* dissociative ionization of gas-phase NiHBr by electron impact to give NiBr⁺ + H + 2e⁻: r2SCAN-D4//ωB97X-D3(BJ) (remark: not checked against measurements; a ground state's spin is unsure) thermodynamic threshold energy at 0 K 11.20 eV